First-principles data

compound & symmetry & system & theory & remark & ⁹¹Zr isotropic hyperfine coupling constant [MHz] \\
\hline
monoclinic ZrO2 & P21/c & C on O's site, charge -1, spin 1/2, on the O site with 4 Zr at a mean 2.21 Å, about C1 symmetry, nucleus: Zr with 6 O at 2.05 to 2.31 Å and 1 C at 2.28 Å, 2.28 Å from the atom with the most spin & r²SCAN on HSE06 geometries & this charge is never the stable one; the isotropic part is numerically unsure by about 3 MHz; the isotropic part lacks core polarization; in a test radical the isotropic part was over 25% off the all-electron value & -79.7 \\